{"compound": "monoclinic Co2FeNi2Pt5", "space_group": "P2/m", "method": "r2SCAN meta-GGA", "heat of formation [eV/atom]": -0.19}
{"compound": "monoclinic AsSc4Te4", "space_group": "C2/m", "method": "rVV10", "remark": "doubtful: it includes the strain energy of another functional's geometry", "heat of formation [eV/atom]": -1.21}
{"compound": "Hf3Pt", "space_group": "Pm-3n", "method": "HSE06 hybrid DFT", "heat of formation [eV/atom]": -0.58}
{"compound": "tetragonal Ag2GaInPt4", "space_group": "P4/mmm", "method": "r2SCAN meta-GGA", "heat of formation [eV/atom]": -0.36}
{"compound": "monoclinic F10Na4TiV", "space_group": "C2/m", "method": "DFT (PBEsol)", "heat of formation [eV/atom]": -2.95}
{"compound": "rhombohedral Ba2BiCl", "space_group": "R-3m", "method": "PET-OMAD-S (machine-learned potential)", "heat of formation [eV/atom]": -1.54}
{"compound": "rhombohedral As7Ga6In", "space_group": "R3", "method": "r2SCAN meta-GGA", "heat of formation [eV/atom]": -0.44}
{"compound": "monoclinic AlAu3BiSb", "space_group": "P2_1/m", "method": "MACE-MPA-0 (machine-learned potential)", "heat of formation [eV/atom]": -0.13}